Calculated properties

At the PBEsol level, Pu2Pt2Ga [P4/mbm, no. 127] (remark: not the ground state) shows a lowest zone-center optical phonon frequency (negative if imaginary) of 37.64 cm-1. According to r2SCAN, MgZn6Se5Te2 [R3m, no. 160] (-0.8% biaxial strain in the (0001) plane) has an εzz (z normal to the (0001) plane) of 0.482 %. At the SCAN+rVV10 level, LuAgTeSe [P2/m, no. 10] shows an average volume per atom of 25.2 Å^3/atom. At the v2-sregTM level, SnHg2Cd3Se6 [C2, no. 5] shows a DOS near EF (about ±0.4 eV) of 0.146 states/eV per atom. According to PET-OMat-S (machine-learned potential), CaMoMnP2 [I-4m2, no. 119] has an E_f of -0.69 eV/atom. At the HSE12s level, Pt3Cu4Sn [C2/m, no. 12] (on the lattice of Pt3Pd4Sn) shows a DOS near EF (about ±0.2 eV) of 0.235 states/eV per atom. According to HISS, Pd4Cu3Sn2 [C2/m, no. 12] (+1% biaxial strain in the (100) plane) has a calculated energy band gap of 0.00 eV. According to PET-OMat-S (machine-learned potential), Zn3TlFeO6 [R3m, no. 160] has a bulk modulus B of 131 GPa.